DFT results

| compound | symmetry | case | theory | remark | result |
|---|---|---|---|---|---|
| elemental ruthenium | P6₃/mmc | tungsten atoms randomly occupying ruthenium lattice sites, defect-to-lattice-site ratio 3.1:100 | GGA-PBEsol | - | density 12.9 g/cm³; volume change from the perfect crystal with as many sites (uncertain by 0.5 points or more) 0.6 % |
| Ta-site Ni in amorphous Ni₅₀Ta₅₀ | - | site-averaged | RPBE on r2SCAN geometries | the same calculation in r2SCAN missed its lab check; a learned potential made the glass; only 2 sites gave a value; sites were chosen for an easy hop of the host's atom | activation energy of the vacancy hop relative to Ta's own (barrier difference less binding) 0.73 eV |
| (112̄0) surface of GaN, otherwise clean | - | reaction N2H4(g) + H* → N2H3* + H2(g) (exchange with a surface group; the molecule's H atom bonds to the surface group's H atom, and the rest of the molecule stays on the surface) at a surface Ga atom, lateral cell size 1.14 nm² | r2SCAN+rVV10 | charges from the smooth valence density | Bader charge of the reacting Ga atom at the transition state 1.55 e; Bader charge of the reacting N atom at the transition state -0.88 e |
| a 2-atom In cluster on α-cristobalite SiO2(101) with 2.4 OSiMe3 and 2.4 OH per nm² | - | lowest form found, unreacted with the surface | rev-vdW-DF2 | the same calculation in r2SCAN+rVV10 missed its lab check; may include a change of the surface itself; an atom lies within the surface; the flat form isn't level | binding energy per atom against free atoms (positive if bound) 0.89 eV |
| bare C54-TiSi2(001) | - | surface Ti atom (bonded to H and 8 Si, and to C of the adsorbate; level with the adsorbate-free surface's top heavy atom) beside intact adsorbed Ta(NtBu)(NEt2)3, coverage 0.64 per nm² | RPBE ΔSCF on r2SCAN+rVV10 geometries | its lab check passed, but had no case like this; the thin slab distorts; the surface is metastable, as it has a lower form; partly dissociated, with a bond stretched by over 18%; at best metastable, as a reacted form is lower; a bond of the surface opens | core-level Ti 2p3/2 binding-energy shift (relative to the substrate's own line) 0.35 eV |
| an O vacancy with added H near the interface of HfO2/SiO2 on Si(001) (model 2) | - | 2.6 Å into the amorphous SiO2 from interface 1, the upper (001) face of Si against SiO2 | r²SCAN | one site in one model; not checked against measurements | binding energy (positive if bound) relative to interstitial H 2.7 Å into the amorphous SiO2 (Fermi level at the VBM of Si) 0.13 eV; binding energy (positive if bound) relative to interstitial H 2.7 Å into the amorphous SiO2 (Fermi level at mid-gap of Si) 0.49 eV; binding energy (positive if bound) relative to interstitial H 2.7 Å into the amorphous SiO2 (Fermi level at the CBM of Si) 0.15 eV |
| 4H-SiC(0001) passivated by one OH per top Si atom | - | reaction O-H* + InMe3 → O-InMe2* + CH4 (first ligand exchange), lateral cell size 0.98 nm² | RPBE//r2SCAN+rVV10 | not checked against measurements; on the hexagonally stacked one of this polytype's two terraces | adsorption energy before reaction (negative if bound) 0.35 eV; reaction energy (from the separated reactants to the separated products) -0.82 eV; reaction energy (from the separated reactants to the adsorbed products, before desorption) -0.71 eV; desorption energy of the gaseous product -0.12 eV |
| clean germanium (100) surface with p(2×2) dimer buckling | - | band of the N-C stretch of CH3 bonded to N (mixed with the rock of CH3 bonded to N; N-C stretch of CH2 bonded to C and N; the 2nd highest in wavenumber of 3 such; one mode per cell) at the reacting site after the step Hf(NEtMe)4 → Hf(NEtMe)3* + NEtMe*, A_cell = 1.3 nm² | r2SCAN+rVV10 | the product may have lower forms | mean length of the stretching bonds 1.453 Å; Cartesian force constant between the bond's two atoms (along the bond) 19.5 eV/Å²; share of the named motion in the band 29 % |
| (V_O + 2H) defect near the interface of orthorhombic Hf₀.₅Zr₀.₅O₂(100) on an amorphous SiO₂ layer | - | in the amorphous SiO₂, 1.9 Å away from interface 1 | HSE | one site in one model; the passivant doesn't stay bonded at the defect; not checked against measurements | binding energy (positive if bound) relative to 2 separate atoms of interstitial H 2.8 Å into the amorphous SiO2 (Fermi level at mid-gap of orthorhombic Hf0.5Zr0.5O2) 1.09 eV |
| amorphous Ga₂O₃ | - | O atom (neighbours Ga at 1.84 Å (which has 4 O), Ga at 1.90 Å (5 O), Ga at 2.01 Å (5 O)), quenched, defect-free, sample ID 7, 1 eV broadening applied, energy calibrant: measured ZnO peak | r2SCAN with a full core hole | such values missed their lab check; a learned potential made the glass | onset of the O K-edge absorption (where the cross-section reaches 0.25 Mb) 532.23 eV; centroid of the O K-edge absorption (over 528 to 548 eV) 539.11 eV; peak energy of the O K-edge absorption (1st of 4 peaks) 533.6 eV; peak energy of the O K-edge absorption (2nd of 4 peaks) 536.9 eV; peak energy of the O K-edge absorption (3rd of 4 peaks) 539.1 eV; peak energy of the O K-edge absorption (4th of 4 peaks) 544.9 eV |
| Sr-doped m-ZrO₂ (P21/c), 6.25 cat% Sr, with 3.12% compensating O vacancies | - | εxx = εyy = -2% referred to the polar phase's (001) plane, this phase's own lowest-energy orientation, one SQS realization, Zr₃₀Sr₂O₆₂ | LDA | not checked against measurements | energy relative to the polar Pca21 film 12.0 meV per formula unit |
| amorphous InGaZnO₄ bearing 6.9 OH groups per square nanometer | - | N atom (in C12H33N4Zr; bonded to H, 2 C and Zr) of reacted Zr(NEtMe)4 (turned into C12H33N4Zr (with H from the slab, on Ga and O)), adsorbate coverage of 0.43 per nm² | r2SCAN ΔSCF on r2SCAN+rVV10 geometries | its lab check passed, but had no case like this; one small patch, and a learned potential made the glass; the surface is metastable, as it has a lower form; other products may be lower | core-level N 1s binding energy (from the vacuum level of the adsorbate-free surface, calibrated to one measured line) 404.33 eV |
| wurtzite AlN co-doped with Ga (8.33% of cation sites) and La (8.33% of cation sites) | - | zero stress, single Al₄₀Ga₄La₄N₄₈ SQS, homogeneous polarization switching via the nonpolar h-BN-like phase | LDA | the same calculation in r2SCAN+rVV10 missed its lab check; real films switch at far lower fields | intrinsic coercive field from the path's steepest slope (forward) 30.8 MV/cm; intrinsic coercive field from the path's steepest slope (backward) 30.0 MV/cm |
| N on Si's site with added H near the interface of Si4O5N2 on Si(001) | - | 3.9 Å into the Si from interface 1 | HISS | one site in one model; not checked against measurements | passivation reaction energy (negative if exothermic) exchanging atoms with H2 molecules (Fermi level at mid-gap of Si) -1.01 eV |
| Sc at the Σ3 (112)[1-10] symmetric tilt grain boundary (coherent twin) in bcc Mo | - | substituting for Mo, 2.74 solute atoms per nm² | PBEsol + Landauer transport | the same calculation in r2SCAN missed its lab check on pure metals' clean boundaries; the solute hardly binds there; the solute's site lies off the boundary plane; may not be converged | specific resistance added to the clean boundary's 0.159 fΩ m²; specific resistance 0.807 fΩ m²; mean electron reflection probability 50.0 %; Landauer conductance per area 0.6195 ×10¹⁵ S/m² |
| reaction CH₃C(O)OOH + SiF₃(Ge(SiH₃)₃) → CH₃COOH + SiF₃(OGe(SiH₃)₃) in aqueous solution | - | undissociated solutes at 1 mol L⁻¹ in pure water, no explicit solvent molecules | LC-ωPBE-D3(BJ)/SMD//B3LYP-D4 | checked against only a few measurements | Gibbs energy of reaction at 25 °C -438.6 kJ/mol |